First-principles data

HfZrTiS6 (P3m1, #156), phosphorus substitutional on sulfur (site 1 of 6), 1 out of 24 by PET-OMat-S+D3(BJ) (machine-learned potential) -> ΔE_sub 2.68 eV
In3Au3PdSn2 (P3m1, #156), arsenic substitutional on tin (10-fold site), 1 out of 8 by PET-OMat-S (machine-learned potential) -> ΔE_sub 0.56 eV
Mg5LaAg4 (P4/mmm, #123), (110) surface, t_film = 9.3 Å by HISS -> theoretical band gap 0.00 eV
BaSrZnP2 (Cmc21), (010) surface, 8.3 Å film by vdW-DF3-opt2 -> theoretical Eg^dir 0.562 eV
TlNiGaF6 (P312, #149), neutral nickel interstitial, 27 atoms per supercell, pure elements as reference by BEEF-vdW (remark: doubtful: it includes the strain energy of another functional's geometry) -> E_form 3.04 eV
TiWCr2N2 (P4mm, #99), oxygen substitutional on nitrogen (next to 1 Cr, 1 Ti and 4 W), 1 out of 8 by HSE06 -> ΔE_sub -0.57 eV
Zr2WTi2C5 (R3m, #160), neutral missing carbon atom (next to 3 Ti and 3 Zr), supercell of 40 atoms by r²SCAN+SOC -> electronic density of states near the Fermi level (within about 0.4 eV) 0.289 states/eV per atom
Hf4ZrCN4 (I4mm, #107), arsenic substitutional on nitrogen (site 1 of 4), 1 out of 20 by r²SCAN -> electronic density of states near the Fermi level (within about 0.4 eV) 0.262 states/eV per atom